Compound & System & Theory & Remark & Result \\
\hline
tris(N,N'-diisopropylformamidinato)yttrium adsorbed on α-cristobalite SiO2(101) with 4.9 single silanols per nm² & associative (non-dissociative) adsorption at 0.61 nm⁻² & HSE06-D3//r2SCAN+rVV10 & the same calculation in r2SCAN+rVV10 missed its lab check & binding energy to the surface (negative if bound) -1.23 eV \\
O-precovered Mo(110) (6.2 O per nm²) with adsorbed N$_{2}$H$_{4}$ & slab area 1.12 × 10⁻¹⁴ cm² per cell & RPBE//rev-vdW-DF2 & the same calculation in rev-vdW-DF2 missed its lab check on clean surfaces & ΔE$_{ads}$ (negative for stable adsorption) -0.68 eV; change in adsorption energy relative to the clean surface (positive = weaker binding) 0.24 eV \\
atomic Cl adsorbed on fluorinated α-Al2O3(1-102), with 8.2 terminal F and 8.2 bridging F per nm² & coverage 0.82 per nm² & r2SCAN+rVV10 & not checked against measurements; the surface is metastable, as it has a lower form; a bond of the surface opens & binding energy to the surface (negative if bound) -0.85 eV; E$_{ads}$ (vs. ½ Cl$_{2}$) 0.46 eV \\
SiMe3(NHSiMe3) adsorbed on Ru(0001), with a full layer of H in fcc hollows & associative (non-dissociative) adsorption at 0.99 nm⁻² & vdW-DF2 & not checked against measurements & binding energy to the surface (negative if bound) -0.58 eV \\
Hf(MeCp)2Me(OMe) adsorbed on Si(100)-(2×1), with one Cl on each dimer atom & associative (non-dissociative) adsorption at 0.42 nm⁻² & ωB97M-V//r2SCAN+rVV10 & not checked against measurements; at best metastable, as a reacted form is lower in r2SCAN+rVV10 & binding energy to the surface (negative if bound) -0.68 eV \\
HfCp(NMe2)3 adsorbed on bare monoclinic HfO2(-111) & coverage 0.76 per nm², intact & ωB97M-V//r2SCAN+rVV10 & not checked against measurements & binding energy to the surface (negative if bound) -3.44 eV \\